Computed values

r²SCAN+rVV10 gives lanthanum and tungsten co-doped tetragonal-phase ZrO2 (P42/nmc), at 12.5% and 6.25% of cation sites, respectively (0 GPa, Zr26La4W2O64 quasirandom supercell, single configuration) (remark: the tetragonal cell is distorted, and is tetragonal only on average; the cell is held, and may deform if free) an effective frequency of the polar lattice vibrations of 199 cm-1.